DFT results

Mg₂CrRh₅B₂ (space group P4/mbm, #127) by WC (remark: not the ground state) → density of states within about 0.4 eV of the Fermi level 0.520 states/eV per atom, spin polarisation near the Fermi level 45.44 %, largest spin moment on one atom 2.169 μB
GaAl₅N₅P (space group R3, #146) by evGW0@r2SCAN → calculated widest gap near the Fermi level 3.888 eV, calculated gap between filled and empty levels 3.888 eV
SrMgPd₄Sn₂ (space group R3̄m, #166), (112̄0)-oriented surface, 11.3 Å film by GGA-PBEsol (remark: doubtful) → density of states within about 0.2 eV of the Fermi level 0.480 states/eV per atom
CaRhNiSi₂ (space group I4̄m2, #119), (100)-oriented surface, 4.0 Å film by DFT-LDA → density of states within about 0.2 eV of the Fermi level 0.569 states/eV per atom